DFT results

## strontium indium bismuth arsenide Sr2In2Bi2As in C2/m, no. 12, Pb replacing Bi, 1-in-8 replacement
r²SCAN+SOC results
electronic density of states near the Fermi level (within about 0.4 eV): 0.314 states/eV per atom

## Nb2W2S5Te3 in Pm
v2-sregTM results
electronic density of states near the Fermi level (within about 0.4 eV): 0.440 states/eV per atom